Computed values

NbRh5 (Cmmm) / PBEsol / lowest optical phonon at the zone centre (negative if imaginary): 152.6 cm⁻¹
Na2BaSnO4 (I-42m) / r²SCAN / density: 4.749 g/cm³ / mean distance to the nearest neighbour: 2.142 Å / lattice constant a: 5.915 Å / lattice constant c: 7.317 Å / mean distance from Na to its 4 nearest neighbours: 2.265 Å
Be4SO3 (Amm2), ε_biax = -2% in the (001) plane / r2SCAN+D3(BJ) / static dielectric constant: 8.5
Ag5InO4 (P2/m) / r2SCAN+rVV10 / formation energy: -0.51 eV per atom